Simulation summary

C$_4$MoTi$_4$W (Pm), under biaxial strain of +1.5% in the (001) plane, other dimensions fixed / mBEEF / density of states within about 0.2 eV of the Fermi energy 0.313 states/eV per atom
2H-S$_2$V / DFT-LDA / density of states within about 0.2 eV of the Fermi energy 1.032 states/eV per atom / maximum atom-resolved spin moment 0.000 μB / spin polarization ratio near the Fermi energy -7.21 %